Simulation summary

compound & space group & theory & theoretical E$_{g}$ [eV] \\
\hline
monoclinic Cd$_{2}$Ag$_{3}$Cl$_{8}$ & C2/m, #12 & HSE06 & 0.65 \\